Simulation summary

formula & symmetry & method & remark & energy of mixing ΔE$_{mix}$ (reference states: Ge$_3$N$_4$ and Hf$_3$N$_4$, both in space group Fd$\bar{3}$m) [meV per atom] \\
\hline
HfGe2N4 & Fd-3m & BLYP & doubtful: it includes the strain energy of another functional's geometry & 147.7 \\